At the N12 level, V3MoN4 (space group P-6m2) (remark: doubtful: it includes the strain energy of another functional's geometry) shows a mixing enthalpy with respect to P6̄m2 MoN and P6̄m2 VN of -30.52 meV/atom. According to RPA@r2SCAN, VMo₃N₄ (space group P6̄m2) has a mixing enthalpy with respect to P6̄m2 MoN and P6̄m2 VN of -13.16 meV/atom.